Simulation summary

When Lu₄Ba₃O₉ (space group No. 146) is calculated with r²SCAN, the O vacancy formation energy E_vac at the surface is 5.53 eV. When SnPb₂O₄ (space group No. 135) is calculated with r²SCAN, the formation energy per atom is -1.5 eV per atom. When SiTe (space group R3m) is calculated with HSE, the theoretical E_gap is 0.2 eV. Measurements on SiTe (amorphous) find an optical gap of 1.24 eV (mobility edge to mobility edge transition, pump-probe reflectivity). We ran r2SCAN+rVV10, without spin-orbit coupling, over all directions on spinel Sc₂MgSe₄ (space group No. 227) and found that its effective mass of electrons is 0.57 m0. When the (10-10) surface of Hf3SnN2 (space group P63/mmc) is calculated with r²SCAN, the workfunction is 3.0 eV. We ran r²SCAN on Pt₂USi (space group No. 63) and found that its maximum local magnetic moment is 2.07 μB, its μ_0M_s is 0.00 T, its absolute spin polarisation at the Fermi level is 0.00 % and its energy of the lowest non-ferromagnetic order relative to the ferromagnetic state is -32 meV per magnetic atom. When VCrCo6 (space group P-6m2) is calculated with r²SCAN, the modulus of elasticity in shear is 117 GPa and the tensile modulus is 288 GPa. We ran GGA-PBEsol on Mo₂VTi₂ (space group No. 166) and found that its K_0 is 183 GPa. When Ga₁₈NiNd₄ (space group No. 139) is calculated with r²SCAN, the modulus of elasticity in shear is 28 GPa and the tensile modulus is 75 GPa. We ran r2SCAN+rVV10 on ZrCu₄Te₄(111) surface (space group No. 215) and found that its surface energy is 0.6 J/m2. When Heusler GaZrNi₂ (space group No. 225) is calculated with r2SCAN+rVV10, the formation energy per atom is -0.5 eV per atom. When AlFe₂Dy (space group No. 164) is calculated with r²SCAN, the K_0 is 100 GPa. When Tl₄Ho₅ (space group No. 193) is calculated with r²SCAN (remark: 4f moments left out; the magnetic order is undecided), the maximum local magnetic moment is 0.07 μB, the μ_0M_s is 0.02 T, the absolute spin polarisation at the Fermi level is 15 % and the energy of the lowest non-ferromagnetic order relative to the ferromagnetic state is 1 meV per magnetic atom. We ran r2SCAN+rVV10 on Sn₆TlCo₂La₃ (space group No. 65) (remark: the magnetic order is undecided) and found that its total magnetic moment per atom is 0.1 μB/atom. When Bi2Mn13Al4Ge2O28 (space group C2/m) is calculated with r2SCAN+U, the volume is 12 Å³ per atom. When RbBiTe2 (space group R-3m) is calculated with r2SCANh, the theoretical lowest direct bandgap is 2.00 eV, the theoretical band gap with SOC is 0.99 eV, the density ρ is 5.86 g cm⁻³ and the ΔE vs. competing phases is -28 meV per atom.